At the M08-HX level, P₂Se (P2₁/m) shows a calculated Eg of 2.26 eV. According to revTPSS, Rh₂GaGe (Fm3̄m) (on the lattice of Co2GaGe) has a calculated Eg of 0.00 eV. According to DFT-LDA, Ag₂ZnSnS₄ (I4̄) (at 8 GPa) has a calculated Eg of 0.47 eV. According to GGA-PBEsol, LiTlCl2 (Cmcm) (+1.5% biaxial strain in the (010) plane) has a calculated Eg of 3.26 eV. According to HSE06 hybrid DFT, AuSn2Sb (R3m) has a calculated Eg of 0.00 eV. According to HSE06 hybrid DFT, Zr₂MnB₄ (Immm) has a calculated Eg of 0.00 eV. According to GGA-PBEsol, YRuGa (P-62m) (on the lattice of ScRuGa) has a calculated Eg of 0.00 eV. At the HSE12 level, ordered Hg₀.₇₅Zn₀.₂₅Te (Amm2) (at 4 GPa) shows a calculated Eg of 0.91 eV.